gas-phase reaction MoO2Br2 + Si(NH2)4 → MoO2(NHSi(NH2)3)Br + HBr, second reactant: a molecular model of an amino group; surface modeled: silicon nitride | ωB97M-V//ωB97X-D3(BJ) (remark: not checked against measurements; the pair has a much lower bound form, so the molecule may stay on the site instead; the new group bends back onto the metal, which a surface may not allow) | enthalpy of reaction at 298 K 3.8 kJ/mol | Gibbs free energy change for the reaction at 100 °C and 1 bar 13.7 kJ/mol | Gibbs free energy change for the reaction at 200 °C and 1 bar 16.9 kJ/mol | Gibbs free energy change for the reaction at 300 °C and 1 bar 20.1 kJ/mol | Gibbs free energy change for the reaction at 400 °C and 1 bar 23.3 kJ/mol
the gas-phase reaction Ti(OiPr)4 + SiH4 → TiH(OiPr)3 + SiH3(OiPr) | ωB97M(2)//PBE0-D3(BJ) (remark: not checked against measurements) | reaction enthalpy at 298 K 70.4 kJ/mol
the gas-phase reaction Ru(dmpd)2 → Ru(CH3C(CH2)CHC(CH2)CH2) + Hdmpd, Hdmpd: 2,4-dimethyl-1,3-pentadiene, dmpd: 2,4-dimethylpentadienyl | optB88-vdW//PBE0-D3(BJ) (remark: not checked against measurements) | reaction enthalpy at 298 K 382.2 kJ/mol
the gas-phase reaction Sb(NMe2)3 + NH3 → Sb(NH2)(NMe2)2 + HNMe2 | CCSD(T)//PBE0-D3(BJ) (remark: not checked against measurements) | reaction enthalpy at 298 K 8.4 kJ/mol
gas-phase reaction GaMe3 + HF → GaMe2F + CH4 | ωB97M(2)//PBE0-D3(BJ) | reaction enthalpy at 298 K -125.5 kJ/mol
gas-phase reaction SiH2(CH3)2 → Si(CH3)2 + H2 | r2SCAN+rVV10//PBE0-D3(BJ) (remark: not checked against measurements) | reaction enthalpy at 298 K 246.7 kJ/mol
formation of RhH3(CO)3 from RhH(CO)3 and H2 by gas-phase oxidative addition | PW6B95-D3(BJ)//ωB97X-D3(BJ) (remark: the same calculation in ωB97M-V missed its lab check on transition metals' reaction enthalpies) | enthalpy of reaction at 298 K -1.2 kJ/mol
gas-phase reaction RhF3 + SiH4 → RhHF2 + SiH3F | ωB97M(2)//PBE0-D3(BJ) (remark: not checked against measurements) | reaction enthalpy at 298 K -195.1 kJ/mol
gas-phase reaction HfEt4 + HF → HfEt3F + C2H6 | PBE0-D3(BJ) | reaction enthalpy at 298 K -239.9 kJ/mol | ΔS_rxn at 298 K and 1 bar 1 J/(mol K)
gas-phase reaction PtCl2(CO)2 + N2H4 → Pt(NH2NH)Cl(CO)2 + HCl | PBE0-D3(BJ)//ωB97X-D3(BJ) (remark: the same calculation in ωB97M-V missed its lab check on transition metals' reaction enthalpies) | enthalpy of reaction at 298 K 53.9 kJ/mol
addition channel of the gas-phase MoO2I2 + SiH2Cl2 reaction leading to MoO(SiH2ClO)ClI2 | ωB97M-V//ωB97X-D3(BJ) (remark: not checked against measurements) | enthalpy of reaction at 298 K -15.4 kJ/mol | Gibbs free energy change for the reaction at 100 °C and 1 bar 49.0 kJ/mol | Gibbs free energy change for the reaction at 200 °C and 1 bar 67.5 kJ/mol | Gibbs free energy change for the reaction at 300 °C and 1 bar 85.9 kJ/mol | Gibbs free energy change for the reaction at 400 °C and 1 bar 104.3 kJ/mol
gas-phase reaction SiI3OC(CH3)(CHC(CH3)(O)) → SiI2OC(CH3)(CHC(CH3)(O)) + I | ωB97M(2)//PBE0-D3(BJ) | reaction enthalpy at 298 K 141.8 kJ/mol
gas-phase reaction MoO2F2 + CH3OH → MoO2(CH3O)F + HF | CCSD(T)//ωB97X-D3(BJ) (remark: the same calculation in ωB97M-V missed its lab check on transition metals' reaction enthalpies) | enthalpy of reaction at 298 K -1.7 kJ/mol
the gas-phase reaction Ir(hfac)(cod) + NH3 → Ir(NH2)(cod) + Hhfac, cod: 1,5-cyclooctadiene, hfac: hexafluoroacetylacetonato | ωB97M-V//PBE0-D3(BJ) (remark: not checked against measurements; a species has a lower, rearranged form) | reaction enthalpy at 298 K 199.4 kJ/mol | Gibbs free energy of reaction at 298 K and 1 bar 181 kJ/mol | Gibbs free energy of reaction at 500 K and 1 bar 166 kJ/mol | Gibbs free energy of reaction at 700 K and 1 bar 152 kJ/mol
formation of Pt(NH2)2Cl2(CO)2 from PtCl2(CO)2 and N2H4 by gas-phase oxidative addition | r2SCAN-D4//ωB97X-D3(BJ) (remark: the same calculation in ωB97M-V missed its lab check on transition metals' reaction enthalpies) | enthalpy of reaction at 298 K 55.9 kJ/mol
the gas-phase ligand exchange RuOF4 + AlCl3 → RuOClF3 + AlCl2F | CCSD(T)//ωB97X-D3(BJ) (remark: not checked against measurements) | enthalpy of reaction at 298 K -72.6 kJ/mol
gas-phase ligand exchange Ir(MeCp)(chd) + AlH3 → IrH(chd) + AlH2(MeCp), chd: 1,3-cyclohexadiene | r2SCAN-D4//ωB97X-D3(BJ) (remark: not checked against measurements) | enthalpy of reaction at 298 K 139.6 kJ/mol
the gas-phase protolysis SiHCl3 + CH3CH(CH3)OH → SiHCl2OCH(CH3)2 + HCl | r2SCAN-D4//ωB97X-D3(BJ) | enthalpy of reaction at 298 K -28.2 kJ/mol
the gas-phase reaction WEt6 + NH3 → WEt5(NH2) + C2H6 | PBE0-D3(BJ) (remark: not checked against measurements) | reaction enthalpy at 298 K -104.4 kJ/mol | ΔS_rxn at 298 K and 1 bar -8 J/(mol K)
vapor-phase ligand metathesis of AlCl3 with Zn(C2H5)2 giving Al(C2H5)Cl2 and Zn(C2H5)Cl | r2SCAN-D4//ωB97X-D3(BJ) (remark: not checked against measurements) | enthalpy of reaction at 298 K -23.3 kJ/mol
the gas-phase reaction SnCl3(NEt2) → SnHCl3 + EtN=CHMe | CCSD(T)//PBE0-D3(BJ) (remark: not checked against measurements) | reaction enthalpy at 298 K 87.2 kJ/mol
gas-phase reaction AlH3 → AlH + H2 | r2SCAN+rVV10//PBE0-D3(BJ) (remark: the same calculation in ωB97M-V missed its lab check) | reaction enthalpy at 298 K 139.1 kJ/mol
gas-phase reaction NbH(OEt)4 → Nb(OEt)3 + EtOH | CCSD(T)//PBE0-D3(BJ) (remark: not checked against measurements) | reaction enthalpy at 298 K 207.6 kJ/mol
gas-phase reaction MeCpH → cyclo[C(CH2)CHCHCHCH] + H2, MeCpH: 1-methylcyclopentadiene | rev-vdW-DF2//PBE0-D3(BJ) (remark: not checked against measurements) | reaction enthalpy at 298 K 106.5 kJ/mol
the gas-phase reaction CH3CH(CH3)NCH2 → CH3CHCH3 + CH2N | RPBE//PBE0-D3(BJ) (remark: not checked against measurements) | reaction enthalpy at 298 K 255.1 kJ/mol
gas-phase reaction Co(acac)3 → Co(acac)2 + acac, acac: acetylacetonate | PBE0-D3(BJ) (remark: not checked against measurements) | reaction enthalpy at 298 K 153.3 kJ/mol | ΔS_rxn (298 K, 1 bar) 259 J/(mol K)
the gas-phase reaction Hf(N(CH3)2)3Cp → Hf(N(CH3)2)3 + Cp | PBE0-D3(BJ) (remark: not checked against measurements) | reaction enthalpy at 298 K 406.7 kJ/mol | ΔS_rxn (298 K, 1 bar) 214 J/(mol K)
vapor-phase ligand metathesis of WO2Cl2 with BH3 giving WH(O)2Cl and BH2Cl | CCSD(T)//ωB97X-D3(BJ) (remark: not checked against measurements) | enthalpy of reaction at 298 K 29.1 kJ/mol
vapor-phase ligand metathesis of MoF6 with AlI3 giving MoF5I and AlFI2 | CCSD(T)//ωB97X-D3(BJ) (remark: not checked against measurements) | enthalpy of reaction at 298 K -5.9 kJ/mol
vapor-phase ligand-transfer reaction Ir(acac)(CO)2 + SiH2Cl2 → IrH(CO)2 + SiHCl2OC(CH3)(CHC(CH3)(O)), acac: acetylacetonate | PBE0-D3(BJ)//ωB97X-D3(BJ) (remark: not checked against measurements) | enthalpy of reaction at 298 K 112.4 kJ/mol
gas-phase reaction HfI4 + Si(OCH3)(OSiH3)3 → Hf(OSi(OSiH3)3)I3 + CH3I, second reactant: a molecular model of a methoxy group; surface modeled: silica | PW6B95-D3(BJ)//ωB97X-D3(BJ) (remark: not checked against measurements) | enthalpy of reaction at 298 K -79.0 kJ/mol
formation of Nb(SiCl2I)I4 from NbI5 and SiCl2 via gas-phase insertion | r2SCAN-D4//ωB97X-D3(BJ) (remark: the same calculation in ωB97M-V missed its lab check on transition metals' reaction enthalpies; the bond is only partly broken in the product) | enthalpy of reaction at 298 K -138.7 kJ/mol